Computed values

Calculations on Mg₄Zn₄S₇Se [No. 156] ((10-10) plane strained biaxially by -1.5%) with hybrid DFT (HSE06) yield a c of 25.44 Å, a crystallographic density D_x of 3.218 g/cm³, a mean nearest-neighbor separation of 2.373 Å, a min. Se–1NN distance of 2.485 Å, a longest Se bond length in the first coordination shell of 2.545 Å and a strain perpendicular to the (10-10) plane of 1.389 %.

With DFT (r2SCAN), we obtain for YLuP [P4/nmm] a crystallographic density D_x of 7.287 g/cm³, a mean nearest-neighbor separation of 2.909 Å, a cell length a of 4.140 Å, a c of 7.841 Å and an average P-site bond length (9 nearest neighbors) of 2.978 Å.